DFT results

Q: What does r2SCAN give for N2 Se1 Sn1 Ti4 (P-6m2)?
A: The density of states at the Fermi energy including spin-orbit interaction is 0.53 per eV per atom.

Q: What does r2SCAN give for B1 Pt3 Y1 (P2<sub>1</sub>/m)?
A: The density of states at the Fermi energy including spin-orbit interaction is 0.22 per eV per atom and the cohesion energy calculated with SO coupling is 6.03 eV atom⁻¹.

Q: What does r2SCAN give for Cu5 Pt1 Y6 (Cmmm)?
A: The density of states at the Fermi energy including spin-orbit interaction is 0.56 per eV per atom and the cohesion energy calculated with SO coupling is 4.50 eV atom⁻¹.

Q: What does r2SCAN give for Ba3Au2Al9 (Immm)?
A: The density of states at the Fermi energy including spin-orbit interaction is 0.26 per eV per atom.

Task: estimate the r2SCAN result for LaIr4Ga6 (P-6m2).
Answer: density of states at the Fermi energy including spin-orbit interaction 0.41 per eV per atom

Q: What does r2SCAN give for Au1 C1 V2 (P6<sub>3</sub>/mmc)?
A: The density of states at the Fermi energy including spin-orbit interaction is 0.51 per eV per atom.

Task: estimate the r2SCAN result for Ga2 Hf2 Ti1 (P4/mbm).
Answer: density of states at the Fermi energy including spin-orbit interaction 0.58 per eV per atom

Task: estimate the r2SCAN result for Al4 Ga3 Sn1 Sr2 (P-4m2).
Answer: density of states at the Fermi energy including spin-orbit interaction 0.22 per eV per atom

Task: estimate the r2SCAN result for SrAu9Zn2 (I41/amd).
Answer: density of states at the Fermi energy including spin-orbit interaction 0.32 per eV per atom

Task: estimate the r2SCAN result for Ba2 Ga3 Sn4 Zn1 (P-4m2).
Answer: density of states at the Fermi energy including spin-orbit interaction 0.24 per eV per atom

Task: estimate the r2SCAN result for Al1 Ca2 Pt2 (C2/c).
Answer: density of states at the Fermi energy including spin-orbit interaction 0.28 per eV per atom and cohesion energy calculated with SO coupling 4.67 eV atom⁻¹

Task: estimate the r2SCAN+rVV10 result for Ag2 Sc1 Te3 (P2<sub>1</sub>/m).
Answer: density of states at the Fermi energy including spin-orbit interaction 0.37 per eV per atom